Computed values

BNaRh6Si3 in P-6m2 by r²SCAN → modulus of elasticity in shear 80 GPa, elastic modulus (E) 214 GPa
BaO3Ti in P41, without spin polarization by r²SCAN → modulus of elasticity in shear 53.9 GPa, elastic modulus (E) 140 GPa; vs measured: BaO3Ti (P4mm): Young's modulus 110 GPa (298 K, poled ceramic); BaO3Ti (tetragonal, P4mm): shear modulus 67 GPa (293 K, polycrystal average from single-crystal data)
FeMoP in Pnma, without spin polarization by r²SCAN → modulus of elasticity in shear 130 GPa, elastic modulus (E) 338 GPa
NbO6Rb2Ta in Pmm2 by r²SCAN → modulus of elasticity in shear 34 GPa, elastic modulus (E) 86 GPa
GdN4NbTi in Amm2 by r²SCAN → modulus of elasticity in shear 123 GPa, elastic modulus (E) 312 GPa
CuLuSrTe3 in Cmcm by r2SCAN+rVV10 → modulus of elasticity in shear 18 GPa, elastic modulus (E) 47 GPa
C5Nb4Y in R-3m by r²SCAN → modulus of elasticity in shear 189 GPa, elastic modulus (E) 458 GPa
delafossite CuFeO2 in R-3m by r2SCAN+U → modulus of elasticity in shear 52.7 GPa, elastic modulus (E) 142 GPa
In4Ni9Sc3 in Pm-3m by r²SCAN → modulus of elasticity in shear 51.4 GPa, elastic modulus (E) 137 GPa
MgPd4Rh5V2 in Pmm2 by r²SCAN → modulus of elasticity in shear 104 GPa, elastic modulus (E) 268 GPa
B3MnTc2 in Pnma by r²SCAN → modulus of elasticity in shear 137 GPa, elastic modulus (E) 356 GPa
KRh2Te2 in I4/mmm by r²SCAN → modulus of elasticity in shear 16 GPa, elastic modulus (E) 43 GPa
Au2In3Lu3Pt in P-62m by r²SCAN → modulus of elasticity in shear 50 GPa, elastic modulus (E) 130 GPa
TaV2W2 in I4/mmm by r²SCAN → modulus of elasticity in shear 60 GPa, elastic modulus (E) 167 GPa
In2NiPd in C2/m by r²SCAN → modulus of elasticity in shear 44 GPa, elastic modulus (E) 117 GPa
FeSn2Zr6 in P-62m, without spin polarization by r²SCAN → modulus of elasticity in shear 55.4 GPa, elastic modulus (E) 143 GPa
Mg2SSe in R-3m by r²SCAN → modulus of elasticity in shear 51 GPa, elastic modulus (E) 124 GPa
C15O3Rb2 in P-6 by r2SCAN+rVV10 → modulus of elasticity in shear 65 GPa, elastic modulus (E) 160 GPa
EuLu2O4 in Pnma by r²SCAN → modulus of elasticity in shear 76 GPa, elastic modulus (E) 191 GPa
Al5Ni2Sc in I4/mmm by r²SCAN → modulus of elasticity in shear 82 GPa, elastic modulus (E) 198 GPa
Cs2PbSnTe4 in I-42m by r2SCAN+rVV10 → modulus of elasticity in shear 7 GPa, elastic modulus (E) 18 GPa
D022 Ni3V in I4/mmm by GGA-PBE → modulus of elasticity in shear 101.9 GPa, elastic modulus (E) 264 GPa
NbNiSi in Pnma by r²SCAN → modulus of elasticity in shear 104 GPa, elastic modulus (E) 270 GPa
Al3CuNi in P3m1 by r²SCAN → modulus of elasticity in shear 95 GPa, elastic modulus (E) 230 GPa
BaIn2 in P63/mmc by r²SCAN → modulus of elasticity in shear 25 GPa, elastic modulus (E) 60 GPa
AsPd5Tl in P4/mmm by r²SCAN → modulus of elasticity in shear 53 GPa, elastic modulus (E) 142 GPa
BaBiCs in Pnma by r2SCAN+rVV10 → modulus of elasticity in shear 7 GPa, elastic modulus (E) 19 GPa
Co2EuP2 in I4/mmm by r²SCAN → modulus of elasticity in shear 49 GPa
YAuSn in P63mc by r²SCAN → modulus of elasticity in shear 47 GPa, elastic modulus (E) 120 GPa
B2FeO4 in I-4 by r2SCAN+U → modulus of elasticity in shear 76.1 GPa, elastic modulus (E) 201 GPa
EuP2Rh2 in I4/mmm by r²SCAN → modulus of elasticity in shear 36 GPa, elastic modulus (E) 94 GPa
BaO6PbZr2 in R3 by GGA-PBE → modulus of elasticity in shear 57.1 GPa, elastic modulus (E) 146 GPa